Simulation summary

| crystal | space group | case | functional | remark | result |
|---|---|---|---|---|---|
| WPO5F | P21/c | - | HSE06+D3 | - | net magnetic moment μ 0.00 μB per atom |
| GaOF | Pmmn | - | optB86b-vdW | - | V/N 11.1 Å3/atom |
| BaYPd3 | Immm | - | DFT (r2SCAN) | - | net magnetic moment μ 0.00 μB per atom |
| KCu6O8 (potassium copper oxide) | Pmmm | - | DFT (r2SCAN) | with most of the surface rearranged | weighted surface energy of the Wulff shape 0.49 J/m²; largest {hkl} Wulff area fraction 46 %; Wulff shape flatness 2.31; elongation of the equilibrium crystal shape 1.29; Wulff shape sphericity Ψ 0.77; E_f of a 5 nm nanoparticle -0.752 eV atom⁻¹ |
| AgAuTeS3 | P21/m | - | DFT (r2SCAN) | - | ρ_calc 6.27 g/cm^3; energy relative to the most stable decomposition products 21 meV/atom; E_coh 2.96 eV atom⁻¹ |
| samarium orthotantalate (SmTaO4) | C2/c | - | r²SCAN, of the electrons alone, at long wavelengths | - | birefringence 0.111; refraction index 2.075 |
| ScMn2N | P4/nmm | neutral N vacancy, N-rich | DFT (r2SCAN) | - | formation enthalpy 4.27 eV |
| NiAl3Si2O10 | P-1 | - | DFT (r2SCAN) | - | ρ_calc 3.99 g/cm^3; energy relative to the most stable decomposition products 27 meV/atom; E_coh 6.15 eV atom⁻¹ |